According to SCAN, ordered Al0.5In0.5VO4 [C2/m] (remark: doubtful: it includes the strain energy of another functional's geometry) has an energy of mixing from InVO4 and AlVO4 in the Cmcm structure of -4.571 meV/atom.